Simulation summary

Crystal; Symmetry; System; Functional; Remark; Result
C_i at the asymmetric Σ17 61.9° (1 -5 5)/(-7 -1 1) GB in fluorite CoSi2; -; MLIP stability rank 56/107 (rank 1 most stable), solute coverage 0.99 atoms/nm²; GGA-PBEsol; "not checked against measurements; may depend on the cell's size"; E_seg (vs. most stable site in bulk CoSi2, negative = bound) 0.42 eV
exchange reaction TiF4(g) + SiH2I2(g) → TiF3I(g) + SiH2FI(g); -; -; transition-state theory with Eckart tunneling on CCSD(T)//ωB97X-D3(BJ); "not checked against measurements; its basis overbinds saddles with such heavy atoms, so the barrier is probably too low"; "log10 rate constant (cm3 molecule-1 s-1, 100 °C, high-P limit) -23.3; log10 rate constant (cm3 molecule-1 s-1, 200 °C, high-P limit) -21.5; log10 rate constant (cm3 molecule-1 s-1, 300 °C, high-P limit) -20.2; log10 rate constant (cm3 molecule-1 s-1, 400 °C, high-P limit) -19.3"
zinc blende AlN with La on 8.33% of the cation sites; -; stress-free, one quasi-random Al44La4N48 cell; HSE06 on r2SCAN+rVV10 geometries; not checked against measurements; E − E_wz 58.1 meV per formula unit
GaN(0001) with a mixed termination of 75% Ga–OH and 25% Ga–H2O; -; etch step *Ga + *OH + HI(g) → *Ga-I + H2O(g) (HI turning OH into H2O), periodic surface cell, 1.05 nm² in area; r2SCAN+rVV10; "not checked against measurements; the polar slab has an unscreened field; the surface is metastable, as it has a lower form"; overall reaction energy, separated reactants to separated products -0.62 eV
loss of one H atom from adsorbed CH2C(O)O to the Mo(110) surface, leaving CHC(O)O* and H*; -; -; harmonic transition-state theory on RPBE//rev-vdW-DF2; -; "log10 k_fwd (s⁻¹) at 200 °C 5.1; log10 k_fwd (s⁻¹) at 300 °C 6.7; log10 k_fwd (s⁻¹) at 400 °C 7.8; log10 of the site-normalized backward rate constant in s⁻¹ at unit coverages, 300 °C 3.7"
α-quartz SiO2; P3221; Hf on Si's site next to a vacancy of O, charge -1, spin 1/2, about C1 symmetry; DD-PBE0 on HSE06 geometries; a lower, rearranged state exists; "summed spin population Σρ(Hf) 0.56 electrons; summed spin population Σρ(O) 0.26 electrons; summed spin population Σρ(Si) 0.18 electrons"
amorphous ternary oxide containing indium and zinc in a mole ratio of 1 to 2; -; Zn atom (bonded to 4 O at 1.91 to 2.08 Å) (the higher in coupling of 2 such), defect-free, melt-quenched sample 2; r2SCAN with semicore states; "such values missed their lab check; a learned potential made the glass"; ⁶⁷Zn NQCC (C_Q) 23.4 MHz
cristobalite-like GeSe2; I-42d; W_Ge; HSE; -; "zero-phonon line for electron capture in charge state +1 1.43 eV; lattice relaxation energy for electron capture by the +1 charge state 0.14 eV; PL peak position for radiative electron capture by the +1 charge state 1.30 eV; spectral width of the emission at T = 300 K (e⁻ capture, initial q = +1) 0.20 eV"